Computed values

formula; space group; system; functional; remark; result
Ir3RuSr8; #221; -; LAK; -; density of electronic states g(E) within roughly 0.4 eV on either side of the Fermi level 0.702 states/eV per atom
BaSrGa4O8; P-31m; -; r2SCAN+D3(BJ)-ATM; doubtful; hole effective mass (harmonic mean over directions) 3.134 m₀
GaB2P3; P3m1; -; PET-MAD-S 1.6 (machine-learned potential); -; lowest q = 0 optical phonon frequency ν_opt (minus sign if imaginary) 112.8 1/cm
GaLa4Mg3; #166; uniaxial strain ∥ [1-100]: +3%; HSEsol; -; computed energy band gap 0.00 eV